Simulation summary

beta-trisilicon tetranitride (P63/m, #176), boron–hydrogen defect pair (B_Si–H_i), overall spin moment 0 μB when the defect charge is 0, 1 μB when it is -1, metastable arrangement when it is -1 by HSE06 + one-dimensional multiphonon theory (remark: it has rearranged away from the named sites; one charge is never the lowest (negative U); one vibration describes it poorly; from an extrapolated curve; such values missed their lab check badly, and real capture can be far faster) → direct multiphonon capture cross-section at 300 K (electron capture at charge 0) 1.6e-18 cm², direct multiphonon capture cross-section at 150 K (electron capture at charge 0) 2.4e-20 cm², direct multiphonon capture cross-section at 450 K (electron capture at charge 0) 2e-17 cm², direct multiphonon capture coefficient at 300 K (electron capture at charge 0) 2.3e-11 cm³/s, activation energy of the capture cross-section near 300 K (electron capture at charge 0) 0.19 eV
Si(100)(2×1)-H, one H atop each dimer atom, etch step (*Si)2(*SiH)GeF + HF(g) + H2O(g) → (*Si)2GeF2 + *SiH2 + H2O(g) (HF breaking the Ge-Si dimer bond, with H2O as the proton's relay; Ge in place of the reacting Si atom), in-plane supercell area: 1.18 nm2 by transition-state theory on HSE06-D3(BJ)//r2SCAN+rVV10 (remark: r2SCAN+rVV10 missed its lab check on barriers) → log10 of the rate constant of crossing the barrier in s⁻¹ (from the adsorbed state, 25 °C) -13.9, log10 of the rate constant of crossing the barrier in s⁻¹ (from the adsorbed state, 250 °C) -2.9, log10 of the rate constant of crossing the barrier in s⁻¹ (from the adsorbed state, 600 °C) 2.8
AlN(10-10) with 1 ML NH2 atop surface Al and 1 ML H atop surface N (one per site), band of the bend of NH bonded to three Al (the 3rd highest in wavenumber of 4 such; one mode per cell) at the reacting site after the step N-H* + SiMe3(NMe2) → N-SiMe3* + HNMe2, slab model with a cell area of 0.9 nm² by rev-vdW-DF2 (remark: not checked against measurements; the product may have lower forms) → infrared intensity (per cell, field normal to the surface) 2.7 km/mol
interstitial O in amorphous In-Ga oxide (In:Ga = 1:1), at a site where it rests at charge 0 as a peroxide ion, with O bonded to In at 2.17 Å, In at 2.19 Å, and O bonded to Ga at 1.96 Å, Ga at 2.20 Å, In at 2.29 Å, Fermi level at the conduction band minimum, against ½O2 by HISS (remark: a learned potential made the glass; not checked against measurements, and a related check on crystals missed; a single hole may be bound too weakly; one site in one model) → formation energy (charge -1) 0.22 eV
amorphous gallium zinc oxide with an atomic Ga:Zn ratio of 5:1, O atom (bonded to 2 Ga; 3.14 Å from the defect) at an O vacancy (charge 0; the missing O was bonded to 3 Ga; nearest metals Ga at 1.5 Å, Ga at 1.6 Å, Ga at 2.2 Å, Ga at 3.4 Å and Ga at 3.7 Å) by LAK on r2SCAN geometries (remark: such values missed their lab check; a learned potential made the glass; the sign means little, as η is near 1) → quadrupole coupling C_Q of ¹⁷O -4.84 MHz
2H-tungsten disulphide (P63/mmc, #194), barium substituting for tungsten by r2SCAN+rVV10 with HSE06 band edges (remark: not converged with the cell's size) → transition level above valence band (0/-1) 0.46 eV, transition level below conduction band (0/-1) 1.12 eV, transition level above valence band (-1/-2) 1.20 eV, transition level below conduction band (-1/-2) 0.38 eV
uncovered (111) face of rhodium, surface Rh atom (bonded to 9 Rh, and to N of the adsorbate; 0.2 Å above the adsorbate-free surface's top heavy atom) beside reacted N2O (split into N2 (on Rh) and O (on Rh)), θ = 1.01 nm⁻² by PBEsol ΔSCF on r2SCAN+rVV10 geometries (remark: other products may be lower) → core-level Rh 3d5/2 binding energy (from the Fermi level, calibrated to one measured line) 307.29 eV, core-level Rh 3d5/2 binding-energy shift (relative to the substrate's own line) 0.08 eV
second transition state in the aqueous cleavage of the Si-F bond of Si(OSiH3)3-F (a cluster model of fluorinated SiO2) by water (helped by NH4⁺), 3 further explicit waters, etchant at 1 mol/L, associative path; at this point: H transfer by B3LYP-D4/C-PCM → Si-F distance (bond to the leaving group) 1.738 Å, magnitude of the imaginary frequency 469 cm-1
the reaction AlHCl2* → AlCl2* + H* on Al/Sc-terminated Al3Sc(111) by rev-vdW-DF2 (remark: this method puts whole depositions too far uphill) → reaction energy (each species adsorbed separately) -0.35 eV
pristine TiN(100), Si atom (bonded to H and 3 Cl, and to N of the surface) of intact adsorbed SiHCl3, θ = 0.86 nm⁻² by r2SCAN ΔSCF on r2SCAN+rVV10 geometries (remark: its lab check passed, but had no case like this; at best metastable, as a reacted form is lower) → core-level Si 2p3/2 binding energy (from the Fermi level, calibrated to one measured line) 101.94 eV
the aqueous cleavage of the Ti-N bond of Ti(NH2)3-NHTi(NH2)3 (a cluster model of a nitrogen-rich nitride of Ti) by HF with H3O⁺, 3 further explicit waters, etchant at 1 mol/L, its parts already together, a path on which the metal first binds the new group by ωB97M-V/C-PCM//B3LYP-D4 (remark: this method missed its lab check; includes the metal's uptake of water; the metal may hold too few waters; forms with a further bridge, which can be much lower, were left out) → Gibbs energy of the reactant complex relative to the separated reactants (25 °C) -528.1 kJ/mol, Gibbs energy of the first transition state relative to the separated reactants (Ti-F forms, 25 °C) -494.9 kJ/mol, Gibbs energy of the first intermediate relative to the separated reactants (with the bond whole and a new group other than water on the metal, 25 °C) -576.1 kJ/mol, Gibbs energy of the second transition state relative to the separated reactants (2 H transfers, 25 °C) -459.7 kJ/mol, Gibbs energy of the second intermediate relative to the separated reactants (with the bond whole and a new group other than water on the metal, 25 °C) -512.0 kJ/mol, Gibbs energy of the product complex relative to the separated reactants (25 °C) -613.5 kJ/mol
gas-phase reaction Mo2O4I4 → 2 MoO2I2 by CCSD(T)//PBE0-D3(BJ) (remark: not checked against measurements) → dissociation enthalpy at 298 K 31.8 kJ/mol
wolfram (W) (Im-3m, #229), free-standing (110) slab, 1.12 nm thick,, 5 monolayers, 300 K, transport along [001] by r2SCAN (remark: not checked against measurements) → ballistic conductance per width 17.7 G₀/nm, ballistic conductance per cross-sectional area 1.22 ×10¹⁵ S/m², ratio to the bulk's ballistic conductance per area 1.39, ratio to the bulk's conductivity (at the same constant relaxation time) 1.11
wurtzite ZnO (P63mc), Cu on Zn's site, charge +1, spin 1, about C1 symmetry, nucleus: Cu with 4 O at 1.88 to 1.91 Å, part of the defect and with the most spin by HSE06 → net spin on the atom (in its Voronoi cell) 1.006 electrons, net s spin on the atom (in its PAW sphere) -0.009 electrons, net p spin on the atom (in its PAW sphere) 0.018 electrons, net d spin on the atom (in its PAW sphere) 0.978 electrons
4H-carborundum (P63mc, #186), carbon-on-silicon antisite, 4H polytype, charge 0, C3v symmetry, local vibrational mode: the 3rd highest of 3, mainly a stretch of C-C, in a phonon gap by r2SCAN (remark: its lab check passed, but had no case like this) → isotope shift of the harmonic wavenumber (¹³C in place of ¹²C at the defect's C) -2.8 cm-1, isotope shift of the harmonic wavenumber (¹³C in place of ¹²C at a C 1.69 Å from the defect's C) -13.8 cm-1
amorphous HfO2 with 6.7 OH/nm², reaction O-H* + SiPh(OMe)3 → O-SiPh(OMe)2* + MeOH (SiPh(OMe)3 = trimethoxy(phenyl)silane), at a gas pressure of 10 Pa, in a 1.19 nm² simulation cell by transition-state theory on rev-vdW-DF2//r2SCAN+rVV10 (remark: this method missed its lab check on sticking probabilities; includes a surface proton's move; one patch of a glass that a learned potential made; the saddle covers only part of the step) → log10 of the net rate per site in s⁻¹, ignoring competing reactions (150 °C) 3.2, log10 of the net rate per site in s⁻¹, ignoring competing reactions (250 °C) 1.8, log10 of the net rate per site in s⁻¹, ignoring competing reactions (350 °C) 0.7, log10 of the net rate per site in s⁻¹, ignoring competing reactions (450 °C) 0.0
clean platinum (111) versus OH-terminated amorphous SiO2 (4.1 OH/nm²), initial uptake of MoCl5 after the inhibitor acetylacetone (enol) (100 Pa; a layer with a one-molecule gap in each cell wherever it stays), precursor pressure of 10 Pa by transition-state theory on rev-vdW-DF2//r2SCAN+rVV10 (no better than guessing on published processes) (remark: this method missed its lab check on sticking probabilities; first steps on ideal surfaces, not a film's selectivity; one patch of a glass that a learned potential made; the slab has a lower form; this approach missed its lab check on selectivity; uptake on Pt(111) may be too high; uptake on SiO2 may be too low) → log10 of the uptake rate on Pt(111) over that on SiO2 (250 °C) 2.0
Ti in place of one Co atom 0.7 Å below the Si-terminated CoSi2(111) surface by RPBE on rescaled rev-vdW-DF2 geometries (remark: the same calculation in rev-vdW-DF2 missed its lab check on pure metals; the thin clean slab is slightly more stable with its upper planes slid; reference state: metastable, as the impurity lies lower away from the site) → segregation energy (from the like site 3.8 Å deep, negative if this site is favored) -0.64 eV
O interstitial in amorphous In-Ga-Zn-O (In:Ga:Zn = 1:4:1), at a site where it rests at charge 0 as a peroxide ion, with O bonded to Ga at 1.96 Å, In at 2.28 Å, and O bonded to Ga at 1.97 Å, Ga at 2.11 Å, Fermi level at the conduction band minimum, against ½O2 by HSE06 (relaxed in HSE06) (remark: a learned potential made the glass; not checked against measurements, and a related check on crystals missed; one site in one model) → formation energy (charge 0) 0.77 eV, formation energy (charge -1) 0.39 eV, formation energy (charge -2) -1.31 eV
amorphous gallium zinc oxide with an atomic Ga:Zn ratio of 2:1, Ga atom (with a share of the trapped electrons; neighbours O at 1.81, 1.93 and 1.99 Å; nearest metal Ga at 2.59 Å; 1.4 Å from the defect) at an O vacancy (charge 0; the missing O was bonded to 2 Ga and 2 Zn; nearest metals Ga at 1.4 Å, Ga at 1.6 Å, Zn at 2.1 Å, Zn at 2.6 Å and Ga at 3.4 Å) by r2SCAN ΔSCF (remark: not checked against measurements; a learned potential made the glass) → core-level Ga 2p binding-energy shift (relative to its element's mean in the defect-free film) -0.36 eV
antiparallel bilayer of boron phosphide on MoS2 in AbA Ba stacking, sites labeled bottom to top, uppercase for anions and lowercase for cations, strained to the same lattice parameter by HSE06 on r2SCAN+rVV10 geometries (remark: not checked against measurements) → valence band maximum relative to the vacuum above (at K) -5.434 eV, share of the valence band maximum on layer 1 from the bottom 1 %, share of the valence band maximum on layer 2 from the bottom 99 %, conduction band minimum relative to the vacuum above (at K) -4.198 eV, share of the conduction band minimum on layer 1 from the bottom 100 %, share of the conduction band minimum on layer 2 from the bottom 0.00 %
Al (Fm-3m), Be on Al's site by RPBE (remark: the same calculation in PBEsol missed its lab check) → isotropic principal value of the elastic dipole (positive if it expands the crystal) -3.7 eV
vacancy of S beside a vacancy of S across the layer in free-standing monolayer 2H-MoS2 by rev-vdW-DF2 (remark: not checked against measurements) → formation energy when neutral (from α-S) 5.58 eV, formation energy when neutral (Mo-rich) 2.91 eV, formation energy when neutral (S-rich) 5.58 eV
amorphous SiO2 with 4.1 Si-CH3 per nm², C atom (in a molecule with no bond to the surface; bonded to 3 C and Hf; one of 2 alike) of intact adsorbed Hf(MeCp)2Me(OMe), coverage 0.69 per nm² by HSE06 ΔSCF on r2SCAN+rVV10 geometries (remark: its lab check passed, but had no case like this; one small patch, and a learned potential made the glass) → core-level C 1s binding energy (from the vacuum level of the adsorbate-free surface, calibrated to one measured line) 289.21 eV
an SnS-type monolayer of SnS, relaxed from a polar start by PBEsol with spin-orbit coupling (remark: not checked against measurements) → calculated band gap 1.18 eV
pristine NiO(100) surface, reaction Ni(acnac)* + Hacnac(g) → Ni(acnac)2* + H* (on O) (acnac = 4-iminopent-2-en-2-olate) at a top Ni atom (originally bonded to 5 O), in-plane supercell area: 1.38 nm2 by rev-vdW-DF2//r2SCAN+rVV10 (remark: not checked against measurements; its electronic state is in doubt) → reaction energy of the ligand's uptake -1.69 eV
one excess Al atom in hydrogenated a-Si with 10% H, Fermi level at the middle of the band gap by r2SCAN (remark: not checked against measurements; a learned potential made the glass; the cell was lower at charge 0, which isn't counted) → most stable charge state 1 e
gaseous Ru(dmpd)2, 10 Pa in 100 Pa of N2, dmpd: 2,4-dimethylpentadienyl by unimolecular rate theory on ωB97M-V//PBE0-D3(BJ) (remark: this method missed its lab check on main-group rates) → log10 of an upper bound on the total one-step unimolecular decomposition rate in s⁻¹ (100 °C) -33.3, log10 of an upper bound on the total one-step unimolecular decomposition rate in s⁻¹ (200 °C) -21.6, log10 of an upper bound on the total one-step unimolecular decomposition rate in s⁻¹ (300 °C) -14.0, log10 of an upper bound on the total one-step unimolecular decomposition rate in s⁻¹ (400 °C) -8.7, temperature at which an upper bound on the total one-step unimolecular decomposition rate reaches 0.01 s⁻¹ 655 °C
F on O's site in amorphous In-Ga-Zn oxide (In:Ga:Zn = 1:2:1), at an O site originally bonded to Zn at 1.87 Å, Zn at 1.91 Å, In at 1.99 Å, Fermi level at the conduction band minimum, against ½F2 and ½O2 by DD-PBE0 (remark: a learned potential made the glass; not checked against measurements; one site in one model; the ion has left its site, so it's more like an interstitial near a neutral vacancy; includes a lasting rearrangement of the glass) → formation energy (charge -1) -0.60 eV
Co on W's site beside a vacancy of Se in free-standing monolayer 2H-WSe2 by r2SCAN+rVV10 → most stable charge with Fermi level in mid gap 0.00 e
Mn-decorated Σ11 (113)[1-10] STGB of FCC Ir, taking the place of iridium atoms, 8.16 solute atoms per square nanometre by PBEsol → magnetic moment of the Mn solute 2.64 μB
SiO2 on Si0.75Ge0.25(110) strained to Si, Ge atom (bonded to 3 Si at 2.39 to 2.41 Å and 1 Ge at 2.41 Å; 2.9 Å into the Si0.75Ge0.25 from the interface) in a stack by HSE06 ΔSCF (remark: atoms' shifts narrowly missed their lab check; one small model of the interface) → core-level Ge 2p binding-energy shift (relative to the mean line inside the Si0.75Ge0.25) 0.00 eV